Computed values

Formula & Space group & Case & Functional & Remark & ε(+/0) − E$_{v}$ [eV] & E$_{c}$ − ε(+/0) [eV] \\
\hline
wurtzite AlN & P63mc & B on Al's site next to Be on Al's site & hybrid DFT (HSE06) & the host may rearrange around B_Al–Be_Al(+1) & 0.27 & 5.33 \\